Simulation summary

InAl₂ (P-3m1)
functional: SevenNet-l3i5 (machine-learned potential)
remark: doubtful: it relaxed to a cell whose proportions differ from the given one's by over 8%
ΔEf: 0.10 eV/atom

SiO₂ (C2)
functional: BLYP+D4
ΔEf: -2.86 eV/atom
measured: SiO2 (phase not stated): formation enthalpy -911 kJ/mol

Gd₂La₃Ir₂ (C2/c)
functional: PBE+U
ΔEf: -0.54 eV/atom

AlB₇P₈ (P-6m2)
functional: PET-MAD-S 1.6 (machine-learned potential)
remark: doubtful: it includes the strain energy of another functional's geometry
ΔEf: 0.05 eV/atom

SbB3N4 (Pmm2)
functional: PBEsol
remark: doubtful: it includes the strain energy of another functional's geometry
ΔEf: -0.03 eV/atom

cubic perovskite CaHfO3 (Pm-3m)
functional: SevenNet-0 (machine-learned potential)
ΔEf: -3.28 eV/atom
measured: CaHfO3 (Pnma): formation enthalpy -433 kcal/mol (298 K)

zinc-blende ZnSe (F-43m)
functional: PBE+D3(BJ)
ΔEf: -0.66 eV/atom
measured: formation enthalpy -163 kJ/mol

MgZnSe₂ (P3m1)
functional: MACE-MPA-0 (machine-learned potential)
ΔEf: -0.98 eV/atom

RuTi2 (Fm-3m)
functional: PBEsol
ΔEf: -0.07 eV/atom

Ga₄As₃Sb (Amm2)
functional: PBEsol
ΔEf: -0.24 eV/atom

IrNi₃Si₄ (Pm)
functional: r2SCAN
ΔEf: -0.55 eV/atom

LaNbO₄ (P2₁/c)
functional: SevenNet-0 (machine-learned potential)
ΔEf: -3.02 eV/atom

In₄BP₃Sb₂ (R3m)
functional: PET-OMat-S (machine-learned potential)
ΔEf: 0.20 eV/atom

CoNi₂AgAl₄ (P4/mmm)
functional: PW91
remark: doubtful: it includes the strain energy of another functional's geometry
ΔEf: -0.41 eV/atom

SnMoS₃Se (P3m1)
functional: rVV10
ΔEf: -0.42 eV/atom

In₅P₂As₃ (Imm2)
functional: r2SCAN
ΔEf: -0.38 eV/atom